Simulation summary

Within r2SCAN+rVV10, rhombohedral ScInGe2Sb2Te8 [R3m, rhombohedral] (remark: doubtful: it includes the strain energy of another functional's geometry) is found to have a ΔH_mix relative to ScGeSbTe4 (R3m) and InGeSbTe4 (R3m) of 0.538 meV/atom.